r2SCAN predicts that Sc4SnGeN in #63 has a states at the Fermi level of 0.71 per eV per atom. r2SCAN gives Mg5Ga2Sn intermetallic in #140 a states at the Fermi level of 0.37 per eV per atom.